Computed values

formula & space group & theory & formation energy [eV/atom] \\
\hline
Mg$_{2}$SnZnO$_{4}$ & P2/m & hybrid DFT (HSE06) & -1.76 \\